We ran scalar-relativistic r2SCAN on an isolated neutral Al–Pt atom pair (most stable electronic state found, plus sign indicates excess positive charge on the Pt side) and found that its dipole moment (2 Å apart) is -1.08 D.
When the reaction B-N + HF → B-F + H-N of one molecule with one B-N bond in sp²-bonded amorphous BN (one typical bond, r = 1.44 Å, θ(B–N–B) = 104°/120° to it, nearest neighbors of attacked B: 3 N, of leaving N: 3 B) is calculated with PBE0-D3(BJ) on r2SCAN+rVV10 geometries (remark: the same calculation in r2SCAN+rVV10 missed its lab check on reaction energies; the glass is a bond-switching model; the molecule falls apart with no barrier), the reaction energy (from the free gas and the empty glass, negative if favourable) is -0.73 eV.